Computed values

Q: What does r²SCAN+rVV10 give for a free-standing Hf₀.₅Zr₀.₅O₂ slab (parent phase: tetragonal P42/nmc, orientation: (110), cation layers: 6) (indices defined for lattice constants 3.6, 3.6, 5.2 Å, hafnium and zirconium occupying alternate planes, double-sided adsorption with 1 H₂O per side in a 26 Å² cell) (remark: not checked against measurements; it may have no barrier to the lower form; only metastable)?
A: The interlayer relaxation between cation layers 1 and 2 relative to the bulk (numbered from the surface, averaged over both faces) is 1.1 %, the interlayer relaxation between cation layers 2 and 3 relative to the bulk (numbered from the surface, averaged over both faces) is -0.6 % and the interlayer relaxation between cation layers 3 and 4 relative to the bulk (numbered from the surface, averaged over both faces) is 1.5 %.

Task: estimate the r²SCAN+rVV10 result for a substrate-free ZrO₂ film 2 cation layers thick, cut parallel to the (010) plane of the antipolar Pbca crystal (10.1 x 5.3 x 5.1 Å reference cell for hkl, uncovered surfaces) (remark: this method missed its lab check; the film left that phase as it relaxed, and what it became depends on the search).
Answer: interlayer relaxation between cation layers 1 and 2 relative to the bulk (numbered from the surface, averaged over both faces) -11.4 %

Task: estimate the r²SCAN+rVV10 result for a freestanding (001)-oriented HfO₂ thin film 6 cation layers thick, cut from the ferroelectric orthorhombic Pca2_1 phase (polar axis: c, cell area: 26 Å², H₂O uptake: 3 per face per cell, face labels: as-cut polarization) (remark: not checked against measurements; the film left that phase as it relaxed, and what it became depends on the search).
Answer: interlayer relaxation between cation layers 1 and 2 relative to the bulk (numbered from the positive polar surface) -8.9 %, interlayer relaxation between cation layers 2 and 3 relative to the bulk (numbered from the positive polar surface) 11.9 %, interlayer relaxation between cation layers 3 and 4 relative to the bulk (numbered from the positive polar surface) -8.8 %, interlayer relaxation between cation layers 4 and 5 relative to the bulk (numbered from the positive polar surface) 12.0 % and interlayer relaxation between cation layers 5 and 6 relative to the bulk (numbered from the positive polar surface) -8.4 %